PET-MAD-S 1.6+D3(BJ) (machine-learned potential) predicts that Li2BrCl (Fd-3m) has a formation energy of -2.0 eV/atom.
PBEsol gives trigonal NbS₄Sb (P3m1) (remark: doubtful: it includes the strain energy of another functional's geometry) a formation energy of -0.5 eV/atom.
vdW-DF-C09 gives ZnSiN2 (R3m) a formation energy of -0.8 eV/atom.
PBE gives orthorhombic PZT 50/50 (Pmm2) (Pm starting geometry) (remark: doubtful: it includes the strain energy of another functional's geometry) a formation energy of -2.4 eV/atom.
PBE predicts that trigonal AlN₂Y (P3m1) has a formation energy of -1.2 eV/atom.
PBEsol gives tetragonal Hf₂O₇Pb₃ (I4/mmm) a formation energy of -2.3 eV/atom.
revPBE predicts that tetragonal CaO₆PbSnTi (I4̄) (remark: doubtful: it includes the strain energy of another functional's geometry) has a formation energy of -2.1 eV/atom.
RPBE predicts that NaCuLu2O4 (I-4m2) (remark: doubtful: it includes the strain energy of another functional's geometry) has a formation energy of -2.2 eV/atom.
PBE predicts that SnSi5C3Ge3 (P3m1) has a formation energy of 0.4 eV/atom.
PBEsol gives tetragonal GaN₃ScY (I4mm) a formation energy of -1.3 eV/atom.
SCAN gives KLuSn2O6 (Amm2) (remark: doubtful: it includes the strain energy of another functional's geometry) a formation energy of -2.3 eV/atom.
PBEsol predicts that monoclinic Al₂As₆Ga₅N (Cm) has a formation energy of -0.3 eV/atom.
PBEsol gives trigonal BInN₂ (P3m1) a formation energy of 0.0 eV/atom.
PBE+U predicts that natisite-type lithium vanadyl silicate has a formation energy of -2.8 eV/atom.
SevenNet-0 (machine-learned potential) predicts that cubic AgCdMg₂ (Fm3̄m) has a formation energy of -0.2 eV/atom.
revPBE gives KCuAs (P63/mmc) (remark: doubtful: it includes the strain energy of another functional's geometry) a formation energy of -0.2 eV/atom.
In experiments on InN (P63mc), the formation enthalpy is -17 kJ/mol. PBE gives wurtzite indium(III) nitride a formation energy of 0.0 eV/atom.
PBEsol predicts that monoclinic In₂NP (Cm) has a formation energy of 0.0 eV/atom.
PBEsol predicts that Au6GaSi2 (P-62m) has a formation energy of 0.0 eV/atom.
PET-OMat-S (machine-learned potential) predicts that rhombohedral AsSb₃Se₃Te₃ (R3m) (remark: doubtful: it includes the strain energy of another functional's geometry) has a formation energy of -0.1 eV/atom.
PBE gives tetragonal CoSb₂Ti₅ (I4/mcm) a formation energy of -0.5 eV/atom.
vdW-DF-C09 gives cubic SrRuO3 (Pm-3m) a formation energy of -2.1 eV/atom.
PET-OMat-S (machine-learned potential) gives cubic CNSc₆Y₂ (Fm3̄m) a formation energy of -0.3 eV/atom.
PBE gives tetragonal DyGeNi₂Si (P4/nmm) a formation energy of -0.8 eV/atom.
SevenNet-0 (machine-learned potential) gives Au2S3 (Fdd2) a formation energy of 0.1 eV/atom.
revPBE predicts that hexagonal Ag₃LaMn₂ (P6/mmm) (remark: doubtful: it includes the strain energy of another functional's geometry) has a formation energy of 0.1 eV/atom.
LDA gives monoclinic Pb₂SSe (C2/m) (remark: doubtful: it includes the strain energy of another functional's geometry) a formation energy of -0.5 eV/atom.
r2SCAN predicts that CdZn4S5 (I-4m2) (remark: doubtful: it includes the strain energy of another functional's geometry) has a formation energy of -0.9 eV/atom.
PBEsol predicts that NaLiTaNbO6 (R3) has a formation energy of -2.7 eV/atom.
SevenNet-l3i5 (machine-learned potential) predicts that trigonal BNb₄O₂P (P3̄m1) has a formation energy of -0.9 eV/atom.
PET-OMAD-S (machine-learned potential) predicts that hexagonal C₂GaTa (P6₃mc) has a formation energy of 0.3 eV/atom.
rev-vdW-DF2 predicts that trigonal CdClPbSb (P3m1) has a formation energy of -0.2 eV/atom.